Calculated properties

compound & space group & functional & result \\
\hline
PuTlCl$_{5}$ & C2/c & r2SCAN+rVV10 & electron mass (at 2° from c) 11 m_e; electron mass (along b) 36 m_e \\
CdRb$_{2}$P$_{2}$S$_{6}$ & P2$_{1}$/c & r2SCAN+rVV10 & electron mass (at 9° from a) 0.66 m_e; electron mass (along b) 0.85 m_e; electron mass (at 9° from the normal to the ab plane) 1.4 m_e \\
C16H16N6O8 & C2 & r2SCAN+rVV10 & electron mass (at 2° from the normal to the ab plane) 0.95 m_e; electron mass (at 2° from a) 4.2 m_e; electron mass (along b) 4.5 m_e \\
TeSe$_{2}$ & C2/m & r2SCAN+rVV10 & electron mass (along b) 0.21 m_e; electron mass (at 8° from c) 0.29 m_e; electron mass (at 8° from the normal to the bc plane) 0.45 m_e \\
N$_{4}$H$_{18}$Te$_{2}$O$_{10}$F$_{6}$S$_{2}$ & P1 & r2SCAN+rVV10 & electron mass (at 10° from [1−11]) 2.4 m_e; electron mass (at 9° from [1−1−1]) 4.1 m_e \\
CsPH2Cl8 & P-1 & r2SCAN+rVV10 & electron mass (at 16° from c) 1.8 m_e; electron mass (at 12° from [1−10]) 2.7 m_e; electron mass (at 16° from [110]) 7.2 m_e \\
TaAlS$_{4}$ & P2/m & r2SCAN+rVV10 & electron mass (along b) 0.11 m_e; electron mass (at 11° from [101]) 0.56 m_e; electron mass (at 9° from [10−1]) 2.3 m_e \\
YTlSi$_{2}$O$_{6}$ & C2/c & DFT-r2SCAN & electron mass (at 10° from c) 0.89 m_e; electron mass (at 10° from the normal to the bc plane) 1.4 m_e; electron mass (along b) 2.3 m_e \\
Rb5VO4F2 & Amm2 & DFT-r2SCAN & electron mass (along b) 0.66 m_e; electron mass (along c) 0.68 m_e; electron mass (along a) 0.86 m_e \\
C8H12N6O3 & P-1 & r2SCAN+rVV10 & electron mass (along a) 1.6 m_e; electron mass (at 4° from [01−1]) 9.2 m_e \\
orthorhombic chromium(III) molybdate & Pbcn & r2SCAN+U & electron mass (along b) 2.4 m_e; electron mass (along c) 22 m_e \\
AcBa$_{2}$SbO$_{6}$ & R$\bar{3}$ & DFT-r2SCAN & electron mass (in the ab plane) 0.42 m_e; electron mass (along c) 0.44 m_e \\
C$_{9}$H$_{8}$N$_{2}$O & P$\bar{1}$ & r2SCAN+rVV10 & electron mass (at 10° from [1−10]) 3.4 m_e; electron mass (at 24° from [110]) 5.6 m_e; electron mass (at 5° from the normal to the ab plane) 18 m_e \\
Rb3KAu2Sb2 & Pm & r2SCAN+rVV10 & electron mass (along b) 0.23 m_e; electron mass (at 14° from [10−1]) 0.61 m_e; electron mass (at 10° from [101]) 0.74 m_e \\
Cr$_{2}$Ca$_{2}$O$_{7}$ & P$\bar{1}$ & r2SCAN+U & electron mass (at 5° from a) 3.2 m_e; electron mass (at 18° from b) 11 m_e; electron mass (at 18° from the normal to the ab plane) 28 m_e \\
TlNa$_{2}$KF$_{6}$ & R3 & DFT-r2SCAN & electron mass (in the ab plane) 0.91 m_e; electron mass (along c) 0.92 m_e \\
NaCmPo$_{2}$ & R$\bar{3}$m & r2SCAN+rVV10 & electron mass (in the ab plane) 0.48 m_e; electron mass (along c) 1.1 m_e \\
MnAcCsTe$_{3}$ & P2$_{1}$/m & r2SCAN+rVV10 & electron mass (along [101]) 0.74 m_e; electron mass (along b) 1.9 m_e; electron mass (at 2° from [10−1]) 2.9 m_e \\
VPbNaCl$_{6}$ & P312 & r2SCAN+U+rVV10 & electron mass (in the ab plane) 14 m_e \\
C22H10Br2F4 & P-1 & r2SCAN+rVV10 & electron mass (at 17° from the normal to the ab plane) 4.9 m_e; electron mass (at 19° from b) 16 m_e; electron mass (at 11° from the normal to the bc plane) 26 m_e \\
MgSeO4 & Cmcm & DFT-r2SCAN & electron mass (along a) 0.40 m_e; electron mass (along b) 0.60 m_e; electron mass (along c) 0.65 m_e \\
VMnKS$_{3}$ & Cmcm & DFT-r2SCAN & electron mass (along c) 0.47 m_e; electron mass (along a) 0.87 m_e \\
AmB$_{4}$O$_{8}$ & C2/c & DFT-r2SCAN & electron mass (at 3° from c) 8.9 m_e; electron mass (along b) 13 m_e \\
K3Mn(CO3)(PO4) & P21/m & r2SCAN+U & electron mass (along b) 0.51 m_e; electron mass (at 17° from a) 0.58 m_e; electron mass (at 17° from the normal to the ab plane) 0.62 m_e \\